Simulation summary

Q: What does r2SCAN give for the (101) surface of Ti2Co2Pd (space group P4/mbm) (t_film = 5.3 Å)?
A: The average nearest-neighbor distance ⟨dNN⟩ is 2.373 Å, the geometric slab thickness excluding atomic radii is 4.662 Å and the shortest interatomic distance is 2.236 Å.

Q: What does SevenNet-l3i5 (machine-learned potential) give for the (10-10) surface of Hf2Zr3N4 (space group P-3m1) (t_film = 8.3 Å)?
A: The surface formation energy is 1.93 J/m².

Q: What does PBEsol give for the neutral V_Nb defect (site 1 of 4) in Hf2Nb4CN5 (space group P3m1) (48 atoms per supercell)?
A: The near-Fermi-level density of states (DOS, window half-width ≈ 0.4 eV) is 0.289 states/eV per atom.

Task: estimate the r²SCAN+rVV10 result for the neutral Rh_Ti defect in Mg3TiRh4 (space group R-3m) (pure-element reservoirs, 32-atom supercell) (remark: doubtful: it includes the strain energy of another functional's geometry).
Answer: defect formation energy 3.20 eV